Calculated properties

We ran PBE0@PBE on GeSiN2O (space group P21) and found that its calculated lowest direct band-gap energy E_dir is 5.932 eV.
We ran PBE0@PBE on α-CdSO4 (space group Pmn21) (+3% biaxial strain in the (001) plane) and found that its calculated lowest direct band-gap energy E_dir is 5.603 eV.